We ran PBEsol on Ga3P2As (space group P-3m1) and found that its calculated band gap is 0.00 eV.